DFT results

Q: What does rev-vdW-DF2 give for Pd replacing Li in LiNbO3-type LiO<sub>3</sub>Ta (1 in 8)?
A: The total magnetization of the cell is 0.998 Bohr magnetons and the maximum site-projected spin moment is 0.728 Bohr magnetons.

Q: What does PBEsol give for a GeNi<sub>2</sub>(11-20) slab (P6<sub>3</sub>/mmc) (4.0 Å film)?
A: The WF is 4.84 eV.